{"compound": "Hf6CuZn5", "space_group": "Immm", "method": "HSE06", "theoretical energy gap [eV]": 0.00}
{"compound": "Cs2InBiI6", "space_group": "Fm-3m", "method": "LDA", "E_form [eV per atom]": -1.20}
{"compound": "Sb2VO5", "space_group": "P-1", "method": "PBEsol", "theoretical maximum bandgap in the neighbourhood of the Fermi energy [eV]": 1.739, "theoretical occupied-unoccupied gap [eV]": 0.583}
{"compound": "Cs3IrO4", "space_group": "I4/mmm", "system": "Cl on the O site, 1/16 substitution", "method": "r2SCAN", "ΔE_sub [eV]": -0.15}